Sr2MgAu4Sn3 (space group P-4m2) by r²SCAN => hyperbolic bandwidth 0.00 eV, ⟨ε2^inter⟩ (800–2500 nm) 25
LaFeRhSi₂ (space group I-4m2, tetragonal) by r²SCAN => modulus of rigidity (G) 68.2 GPa, elastic modulus 170 GPa, Poisson ratio 0.24, calculated density 6.81 g/cm^3, inverse volume compressibility 108 GPa, universal anisotropy index (5G_V/GR + KV/KR − 6) 0.39
La2AgBi (space group P4/mmm) by r2SCAN+rVV10 => modulus of rigidity (G) 21.7 GPa, elastic modulus 57.8 GPa, Poisson ratio 0.33, calculated density 8.29 g/cm^3, inverse volume compressibility 56.6 GPa, universal anisotropy index (5G_V/GR + KV/KR − 6) 0.43
Ba₃MnNb₂O₉ (space group P-3m1, trigonal) by r2SCAN+U => EFG Vzz (Mn) -0.71 ×10²¹ V/m², electric field gradient asymmetry η at the manganese nucleus 0.03, Mn NQCC (absolute value) 5.63 MHz, frequency of the uppermost Mn NQR line 1.69 MHz, EFG Vzz (Nb) 1.05 ×10²¹ V/m², electric field gradient asymmetry η at the niobium nucleus 0.01
RbLaCdS₃ (space group Cmcm, orthorhombic) by r2SCAN+rVV10 => average Bader charge of Rb 0.84 e, average Bader charge of La 1.91 e, average Bader charge of Cd 0.76 e, average Bader charge of S -1.17 e
V₂Mo₂Cr (space group Cmcm, orthorhombic) by r²SCAN => average Bader charge of V 0.59 e, average Bader charge of Mo -0.55 e, average Bader charge of Cr -0.10 e
Mg₂ZrZn (space group Pmmm, orthorhombic) by r²SCAN => R(450 nm) 44 %, R(550 nm) 45 %, R(633 nm) 54 %, R(650 nm) 56 %
La₂Rh₂Au₃ (space group C2/m, monoclinic) by r²SCAN => average Bader charge of La 1.49 e, average Bader charge of Rh -0.79 e, average Bader charge of Au -0.47 e
KHICl (space group Pm, monoclinic) by r2SCAN+rVV10 => EFG Vzz (K) 1.16 ×10²¹ V/m², electric field gradient asymmetry η at the potassium nucleus 0.63, K NQCC (absolute value) 1.70 MHz, frequency of the uppermost K NQR line 0.903 MHz, EFG Vzz (H) 1.55 ×10²¹ V/m², electric field gradient asymmetry η at the hydrogen nucleus 0.01
SrNi3Ti4O12 (space group Im-3) by r2SCAN+U => Ti–O nearest-neighbor distance 1.97 angstrom, Ni–O nearest-neighbor distance 2.01 angstrom, Sr–O nearest-neighbor distance 2.66 angstrom
Sc₃ZrC₂Se₂ (space group P3m1, trigonal) by r²SCAN => density of states at the Fermi level 0.31 per eV per atom
SrCaAgAu (space group F-43m, cubic) by r²SCAN => occupation n_4d per Ag atom 9.9, occupied Ag 4d band center relative to the Fermi level -5.10 eV, occupation n_5d per Au atom 9.9, occupied Au 5d band center relative to the Fermi level -4.57 eV
Cs₂Ca₂NpS₆ (space group C2/m, monoclinic) by r2SCAN+rVV10 => convex hull distance ΔE_hull 90 meV/atom, cohesive energy Ec 4.45 eV per atom, calculated density 3.80 g/cm^3, ΔEf with SOC -1.798 eV per atom
BaRhIn (space group P21/c) by r²SCAN => unscreened free-electron (Drude) plasma energy 2.33 eV, lowest bare plasma energy over all polarisations 1.82 eV, position of the lowest plasmon resonance 9.56 eV, total solar absorptance of an opaque surface 47 %, daylight transmittance of a 10 nm film 33 %, hyperbolic bandwidth 0.00 eV
V2FeRh (space group Pmma) by r²SCAN => 3d-projected local density of states at the Fermi level per eV per vanadium atom 1.07, 3d-projected local density of states at the Fermi level per eV per iron atom 0.44, 4d-projected local density of states at the Fermi level per eV per rhodium atom 0.41
IrPtAl₂ (space group P4/mmm, tetragonal) by r²SCAN => (ρλ)_max (worst transport axis) 33.7 ×10⁻¹⁶ Ω m²